AlCuPt₂ (P4/mmm) by r2SCAN with the RPA's correction => RPA-corrected average energy of a set of vacancies 1.44 eV
NbPd2 (Immm) by r2SCAN with the RPA's correction => RPA-corrected average energy of a set of vacancies 2.41 eV
Al₃Cr (I4/mmm) by r2SCAN with the RPA's correction => RPA-corrected average energy of a set of vacancies 1.51 eV
Pd₃Li (Pm-3m) by r2SCAN with the RPA's correction => RPA-corrected average energy of a set of vacancies 1.45 eV
AuCu3-type Pd₃Mg by r2SCAN with the RPA's correction => RPA-corrected average energy of a set of vacancies 1.51 eV
NiIr2 (I4/mmm) by r2SCAN with the RPA's correction => RPA-corrected average energy of a set of vacancies 1.91 eV
Cu₇Pd (Fm-3m) by r2SCAN with the RPA's correction => RPA-corrected average energy of a set of vacancies 1.30 eV
Ca₅Si₃ (I4/mcm) by r2SCAN with the RPA's correction => RPA-corrected average energy of a set of vacancies 1.39 eV
Al₄CuPt (P4/mmm) by r2SCAN with the RPA's correction => RPA-corrected average energy of a set of vacancies 1.83 eV
Bi₂NiLi (P-3m1) by r2SCAN with the RPA's correction => RPA-corrected average energy of a set of vacancies 1.08 eV
PdNiSi₂ (Pmc2₁) by r2SCAN with the RPA's correction => RPA-corrected average energy of a set of vacancies 1.19 eV
B2 AgY by r2SCAN with the RPA's correction => RPA-corrected average energy of a set of vacancies 1.50 eV
NiCuAl (Cmcm) by r2SCAN with the RPA's correction => RPA-corrected average energy of a set of vacancies 1.20 eV
WRu3Si2 (P4/mmm) by r2SCAN with the RPA's correction => RPA-corrected average energy of a set of vacancies 1.88 eV